First-principles data

Q: What does HISS give for an Al vacancy close to the SiO₂/Al₀.₂₅Ga₀.₇₅N interface for the two polar orientations of Al₀.₂₅Ga₀.₇₅N (5.8 Å into the Al₀.₂₅Ga₀.₇₅N from interface 1, the metal face, (0001), of Al₀.₂₅Ga₀.₇₅N against SiO₂, site bonded to 4 N) (remark: one site in one model; the defect moves or rebonds away from this site; not converged with the cell's size; an unsure charge correction; the same calculation in HSE06 missed its lab check)?
A: The Et − Ev (+4/+3), Al₀.₂₅Ga₀.₇₅N is 0.72 eV and the Et − Ev (+3/0), Al₀.₂₅Ga₀.₇₅N is 1.46 eV.

Q: What does r2SCAN give for the Ge-for-Al substitution at a threefold Al bonded to three N, close to the interface between Si₃N₄ and the polar faces of Al₀.₂₅Ga₀.₇₅N (in Al₀.₂₅Ga₀.₇₅N, 0.7 Å from the metal-polar Al₀.₂₅Ga₀.₇₅N(0001)/Si₃N₄ interface (no. 1)) (remark: one site in one model; the same calculation in HSE06 missed its lab check)?
A: The Et − Ev (+1/0), Al₀.₂₅Ga₀.₇₅N is 1.05 eV.

Task: estimate the HISS result for substitutional N on the O site near the interface of Al₂O₃ on Al₀.₂₅Ga₀.₇₅N(0001) (2.9 Å into amorphous Al₂O₃ from interface 2 (N face, (0001̄), of Al₀.₂₅Ga₀.₇₅N), site bonded to 3 Al) (remark: one site in one model; a metastable level in HSE06; not converged with the cell's size; its depth differs with its charge; the same calculation in HSE06 missed its lab check).
Answer: Et − Ev (+2/+1), Al₀.₂₅Ga₀.₇₅N 2.35 eV